Calculated properties

Q: What does r2SCAN+rVV10 give for a gain peak (mostly the bend of CH bonded to two C and Hf) in the infrared difference spectrum (after less before, reacting groups only, field normal to the surface, 20 cm-1 line width) of the step HfCp(NMe2)3 → Hf(C5H5)(NMe2)2* + NMe2* on bare Si(100), with buckled dimers (p(2×2)) (1.2 nm² cell) (remark: not checked against measurements; the product may have lower forms)?
A: The infrared intensity gained (per cell, as that of one line of the same height) is 5.7 km/mol.

Task: estimate the r2SCAN+rVV10 result for a gain peak (mostly the antisymmetric C-H stretch of CH3 bonded to C) in the infrared difference spectrum (after less before, reacting groups only, field normal to the surface, 20 cm-1 line width) of the step ZnEt2 → ZnEt* + Et* on clean Mo(110) (1.1 nm² cell) (remark: not checked against measurements; the product may have lower forms).
Answer: infrared intensity gained (per cell, as that of one line of the same height) 32 km/mol

Q: What does r2SCAN+rVV10 give for a gain peak (mostly the Hf-H stretch of HfH bonded to four O) in the infrared difference spectrum (after less before, reacting groups only, field normal to the surface, 20 cm-1 line width) of the step O-Hf(OMe)3* → O-HfH(OMe)2* + H2C=O (earlier: Hf(OMe)4 monomer binds at O-H and loses OMe as MeOH) on hydroxylated (101) face of α-cristobalite SiO2 with 4.9 OH nm⁻² present as single silanols (1.6 nm² cell) (remark: not checked against measurements; the product may have lower forms)?
A: The infrared intensity gained (per cell, as that of one line of the same height) is 190 km/mol.

Q: What does r2SCAN+rVV10 give for a gain peak (mostly the O-H stretch of weakly hydrogen-bonded OH bonded to two Hf; the higher in wavenumber of 2 such) in the infrared difference spectrum (after less before, reacting groups only, field normal to the surface, 20 cm-1 line width) of the step O-H* + (O)2HfCl2* → (O)3HfCl* + HCl (earlier: HfCl4 binds at O-H and loses Cl as HCl, then the grafted group loses Cl as HCl to another O-H; one surface proton had also moved) on hydroxylated monoclinic HfO2(001), with 7.6 bridging OH per nm² (1.1 nm² cell) (remark: not checked against measurements; the product may have lower forms)?
A: The infrared intensity gained (per cell, as that of one line of the same height) is 22 km/mol.